Calculated properties

Sc4OsCl4 (C2/c, no. 15)
functional: r2SCAN+rVV10
largest Brillouin figure n⁷p²/ρv: 5633.5 10⁻⁹ m² s/kg
change of the mean refractive index with pressure: 33.61 10⁻³ per GPa
largest stress-optic coefficient: 28.8 per TPa
largest acousto-optic figure of merit for longitudinal sound: 126.57 10⁻¹⁵ s³/kg

Sr4Sb4I3 (I4/mmm, no. 139)
functional: r2SCAN, from the optical spectrum
plasma energy of the free electrons: 4.80 eV

ordered Ba0.5Ca0.5F4 (P2/m, no. 10)
functional: hybrid DFT (HSE06)
theoretical least direct gap: 3.41 eV

orthorhombic BaCu2S2
functional: DFT (r2SCAN)
formation energy: -1.12 eV per atom

TaV2Os (F-43m, no. 216)
functional: DFT (r2SCAN)
formation energy: -0.36 eV per atom

ZrPtSi (Pnma, no. 62)
functional: r2SCAN+D4
magnetic moment: 0.00 μB per atom

beryllium carbonate (Ama2, no. 40)
functional: r2SCAN+rVV10
formation energy: -2.07 eV per atom
experimental value: BeCO3 (phase not stated): formation enthalpy = -245 kcal/mol (298.15 K)

Ga5Si11As4 (P-4m2)
functional: DFT (r2SCAN)
volume: 21.3 Å³ per atom

Pb3MgZnTe5 (R3m)
functional: r2SCAN with spin-orbit coupling
band gap with spin-orbit coupling in r2SCAN: 0.76 eV

SnIF (Pnma)
functional: r2SCAN+rVV10
theoretical band gap: 2.44 eV

Ca2Pd2H5 (P4/mmm, no. 123)
functional: r2SCAN+rVV10
magnetic moment: 0.00 μB per atom

NaScSi2O6 (C2/c, no. 15)
functional: DFT (r2SCAN)
electronic permittivity: 2.95
lowest optical vibration: 100 cm⁻¹
highest vibration at Γ, with the longitudinal shift: 1150 cm⁻¹
width of negative permittivity between 770 and 1250 cm⁻¹: 51 cm⁻¹

CsRh2As2 (I4/mmm)
functional: DFT (PBEsol)
density: 7.03 g/cm³
states at Fermi level: 0.29 per eV per atom

Na2ZnSiS4 (I-4, no. 82)
functional: DD-RSH-CAM with spin-orbit coupling
theoretical band gap: 5.43 eV

Sr3O2(O2) (Imm2)
functional: DFT (r2SCAN)
theoretical least direct gap: 4.24 eV

cesium lead chloride (P4/mbm, no. 127)
functional: r2SCAN+rVV10
magnetic moment: 0.00 μB per atom